Simulation summary

BEEF-vdW on rescaled rev-vdW-DF2 geometries gives the B_Ti defect 3.8 Å beneath the Si/Ti-terminated (0001) surface of Ti5Si3 (B displaced from the lattice site after relaxation) (remark: the same calculation in rev-vdW-DF2 missed its lab check on pure metals) a substitution energy E_sub with BH3 gas minus 3/2 H2 as the B reservoir and solid Ti as the Ti reservoir of 2.09 eV.

rev-vdW-DF2 gives a single F dopant replacing a host atom 5.4 Å under the Cu(100) surface (remark: this method missed its lab check on pure metals) a ΔE for host + HF(g) → host with F replacing one Cu + ½ H2(g) + Cu(s) of 1.84 eV.